DFT results

Crystal & Case & Theory & Remark & F 1s binding energy (referenced to the vacuum level of the adsorbate-free surface, calibrated to one measured line) [eV] \\
\hline
monoclinic HfO2 with a fluorinated (001) face carrying bridging fluorine at an areal density of 7.6 nm⁻² & F atom (bonded to 3 Hf of the surface) of reacted F2 (split into 2 × F (on Hf)), coverage 0.95 per nm² & PBEsol ΔSCF on r²SCAN+rVV10 geometries & its lab check passed, but had no case like this; one of several forms of this termination; the surface is metastable, as it has a lower form; other products may be lower & 691.42 \\